| compound | symmetry | system | method | 300 K Seebeck coefficient when doped to 1e+18 carriers per cubic centimeter [μV K⁻¹] | 300 K Seebeck coefficient when doped to 1e+19 carriers per cubic centimeter [μV K⁻¹] | 300 K Seebeck coefficient when doped to 1e+20 carriers per cubic centimeter [μV K⁻¹] | 300 K Seebeck coefficient when doped to 1e+21 carriers per cubic centimeter [μV K⁻¹] |
|---|---|---|---|---|---|---|---|
| Zn3Al2Te6 | R3 | electrons | HSE06+SOC | -636 | -438 | -247 | -74 |